formula	case	method	remark	result
Sn-doped cubic BN (F-43m) with 3.12% of the B sites substituted (2.7×10²¹ cm⁻³)	periodic array of neutral dopants, at the undoped r2SCAN lattice	r2SCAN	the same calculation in HSE06 missed its lab check	SOC-induced change in the optical effective mass (undoped host, rigid-band approximation, same electron concentration) 0.0 %
SiGe (F-43m) at a substitutional Be doping level of 7.3×10²⁰ cm⁻³ (Si-site dopant fraction x = 3.12%)	ordered alloy, periodic array of neutral dopants, at the undoped r2SCAN lattice	r2SCAN	the same calculation in HSE06 missed its lab check	rigid-band optical mass change on switching on spin-orbit coupling (undoped host at the same hole concentration) 5 %
SiGe (F-43m) at a substitutional Tl doping level of 3.7×10²⁰ cm⁻³ (Si-site dopant fraction x = 1.56%)	ordered alloy, periodic array of neutral dopants, at the undoped r2SCAN lattice	r2SCAN	the same calculation in HSE06 missed its lab check	rigid-band optical mass change on switching on spin-orbit coupling (undoped host at the same hole concentration) 14 %
GaP (space group F-43m) doped with Si to 1.5×10²¹ cm⁻³ (6.25% substitution of P)	periodic array of neutral dopants, at the undoped r2SCAN lattice	r2SCAN	the same calculation in HSE06 missed its lab check	rigid-band optical mass change on switching on spin-orbit coupling (undoped host at the same hole concentration) 3 %
β-Ga2O3 (C2/m) with Ce on 1.67% of the Ga sites (6.3×10²⁰ cm⁻³)	periodic array of neutral dopants, site beside 6 O, at the undoped r2SCAN lattice	r2SCAN	the same calculation in HSE06 missed its lab check; dopant states pin the Fermi level, so the carrier count is an estimate	SOC-induced change in the optical effective mass (undoped host, rigid-band approximation, same electron concentration) 0.0 %
GaSb (F-43m) at a substitutional C doping level of 2.7×10²⁰ cm⁻³ (Sb-site dopant fraction x = 1.56%)	periodic array of neutral dopants, at the undoped r2SCAN+rVV10 lattice	r2SCAN	the same calculation in HSE06 missed its lab check	rigid-band optical mass change on switching on spin-orbit coupling (undoped host at the same hole concentration) 24 %
CdTe (F-43m) at a substitutional Sb doping level of 4.5×10²⁰ cm⁻³ (Te-site dopant fraction x = 3.12%)	periodic array of neutral dopants, at the undoped r2SCAN+rVV10 lattice	r2SCAN	the same calculation in HSE06 missed its lab check	rigid-band optical mass change on switching on spin-orbit coupling (undoped host at the same hole concentration) 8 %
BAs (F-43m) at a substitutional Si doping level of 5.7×10²⁰ cm⁻³ (As-site dopant fraction x = 1.56%)	periodic array of neutral dopants, at the undoped r2SCAN lattice	r2SCAN	the same calculation in HSE06 missed its lab check	rigid-band optical mass change on switching on spin-orbit coupling (undoped host at the same hole concentration) 14 %